When orthorhombic MgLaNO [Pmc21] is calculated with MACE-MPA-0 (machine-learned potential), the lowest optical phonon at the zone centre (negative if imaginary) is 73.58 cm⁻¹.